When BiScTe3 (space group R3m) is calculated with r2SCAN+rVV10, the ρ is 6.55 g/cc, the energy relative to the most stable decomposition products is 23 meV per atom and the crystal binding energy relative to isolated atoms is 3.69 eV per atom. We ran r2SCAN+rVV10 on MgZr3 (space group Pm-3m) and found that its ρ is 5.56 g/cc, its energy relative to the most stable decomposition products is 58 meV per atom, its crystal binding energy relative to isolated atoms is 4.89 eV per atom and its D(EF) is 0.94 per eV per atom. When DyCu4Al (space group P-6m2) is calculated with r²SCAN, the ρ is 8.12 g/cc, the energy relative to the most stable decomposition products is 76 meV per atom and the D(EF) is 0.57 per eV per atom. We ran r²SCAN on PtCu6 (space group R-3m) and found that its ρ is 11.29 g/cc, its energy relative to the most stable decomposition products is 53 meV per atom, its crystal binding energy relative to isolated atoms is 4.19 eV per atom and its D(EF) is 0.29 per eV per atom. When La2BiO5 (space group P21/c) is calculated with r²SCAN, the ρ is 7.31 g/cc, the energy relative to the most stable decomposition products is 82 meV per atom, the crystal binding energy relative to isolated atoms is 5.77 eV per atom and the D(EF) is 0.06 per eV per atom. We ran r2SCAN+rVV10 on Cd2AlSbSe2 (space group P3m1) and found that its ρ is 5.15 g/cc, its energy relative to the most stable decomposition products is 7 meV per atom and its crystal binding energy relative to isolated atoms is 3.01 eV per atom. We ran r²SCAN on BaGaSiH (space group P3m1) and found that its ρ is 4.72 g/cc, its energy relative to the most stable decomposition products is -10 meV per atom and its crystal binding energy relative to isolated atoms is 3.50 eV per atom. When PbBiNi2O6 (space group R3) is calculated with r²SCAN, the ρ is 8.85 g/cc, the energy relative to the most stable decomposition products is 57 meV per atom, the crystal binding energy relative to isolated atoms is 4.23 eV per atom and the D(EF) is 0.26 per eV per atom. When Mg26SiSe27 (space group Fm-3m) is calculated with r²SCAN, the ρ is 4.18 g/cc, the energy relative to the most stable decomposition products is 38 meV per atom and the crystal binding energy relative to isolated atoms is 3.57 eV per atom. We ran r2SCAN+rVV10 on Mg3HgTe4 (space group R3m) and found that its ρ is 4.82 g/cc, its energy relative to the most stable decomposition products is 7 meV per atom and its crystal binding energy relative to isolated atoms is 2.83 eV per atom. When AgCuHgGeTe4 (space group I-4) is calculated with r²SCAN, the ρ is 6.53 g/cc, the energy relative to the most stable decomposition products is 2 meV per atom and the crystal binding energy relative to isolated atoms is 2.66 eV per atom. We ran r²SCAN on Mg2GeSiN4 (space group Pc) and found that its ρ is 3.82 g/cc, its energy relative to the most stable decomposition products is 3 meV per atom and its crystal binding energy relative to isolated atoms is 4.93 eV per atom. When Ti4VGe3 (space group I4/mcm) is calculated with r²SCAN, the ρ is 6.20 g/cc, the energy relative to the most stable decomposition products is 20 meV per atom, the crystal binding energy relative to isolated atoms is 5.08 eV per atom and the D(EF) is 0.54 per eV per atom. When Ni20Sn3B6 (space group Fm-3m) is calculated with r²SCAN, the ρ is 8.95 g/cc, the energy relative to the most stable decomposition products is 11 meV per atom, the crystal binding energy relative to isolated atoms is 5.08 eV per atom and the D(EF) is 0.65 per eV per atom. When ZnC6O8N2·2H2O (space group C2/c) is calculated with r2SCAN+rVV10, the ρ is 2.48 g/cc, the energy relative to the most stable decomposition products is 449 meV per atom and the crystal binding energy relative to isolated atoms is 4.81 eV per atom. We ran PBEsol on ZnZr8N4 (space group I4/m) and found that its ρ is 6.88 g/cc, its energy relative to the most stable decomposition products is 72 meV per atom and its D(EF) is 0.69 per eV per atom. When weberite calcium pyroantimonate is calculated with r2SCAN+rVV10, the ρ is 5.21 g/cc, the energy relative to the most stable decomposition products is -88 meV per atom and the crystal binding energy relative to isolated atoms is 5.15 eV per atom. When CaCu6Ge2 (space group I4/mmm) is calculated with r2SCAN+rVV10, the ρ is 7.20 g/cc, the energy relative to the most stable decomposition products is 53 meV per atom, the crystal binding energy relative to isolated atoms is 4.08 eV per atom and the D(EF) is 0.31 per eV per atom. We ran r2SCAN+rVV10 on anhydrous sodium alum (NaAl(SO4)2) (space group C2/m) and found that its ρ is 2.97 g/cc, its energy relative to the most stable decomposition products is -8 meV per atom and its crystal binding energy relative to isolated atoms is 4.88 eV per atom. Experimentally, it has a density of 2.85 g/cm³ (monoclinic). We ran r²SCAN on Na5GeAs3 (space group P21/c) and found that its ρ is 3.27 g/cc, its energy relative to the most stable decomposition products is -12 meV per atom and its crystal binding energy relative to isolated atoms is 2.51 eV per atom. When K2Pt4As2P (space group I-4m2) is calculated with r²SCAN, the ρ is 9.79 g/cc, the energy relative to the most stable decomposition products is 145 meV per atom, the crystal binding energy relative to isolated atoms is 4.21 eV per atom and the D(EF) is 0.23 per eV per atom. When Cd5OS4 (space group I-4) is calculated with r²SCAN, the ρ is 5.06 g/cc, the energy relative to the most stable decomposition products is 39 meV per atom and the crystal binding energy relative to isolated atoms is 2.86 eV per atom. We ran r²SCAN on Ta2CrRe (space group Fm-3m) and found that its ρ is 15.99 g/cc, its energy relative to the most stable decomposition products is 71 meV per atom, its crystal binding energy relative to isolated atoms is 6.97 eV per atom and its D(EF) is 0.56 per eV per atom. When LaHo2Si4 (space group Immm) is calculated with r²SCAN, the ρ is 6.48 g/cc, the energy relative to the most stable decomposition products is -13 meV per atom and the D(EF) is 0.35 per eV per atom.